Simulation summary

| Crystal | Case | Method | Remark | I_IR per cell (E ⊥ surface) [km/mol] |
|---|---|---|---|---|
| low-cristobalite SiO₂(101) (single-silanol coverage: 4.9 nm⁻²) | band of the Si-O stretch of OH bonded to Si (mixed with the bend of OH bonded to Si; motion of the slab's own bonds; 5 modes per cell) at the reacting site before the step O-H* + HfBr4 → O-HfBr3* + HBr, 1.6 nm² cell | GGA-PBEsol | not checked against measurements | 270 |
| Si(001)-2×1 without spectator adsorbates | band of the symmetric Si-H stretch of SiH2 bonded to two Si (one mode per cell) at the reacting site before the step SiH2* → Si* + H2(g) (bridging the two atoms of one dimer (Si and Si)), 2.4 nm² cell | r²SCAN+rVV10 | not checked against measurements; this method's intensities are noisy on Si and Ge, and weak ones by twofold or more | 40 |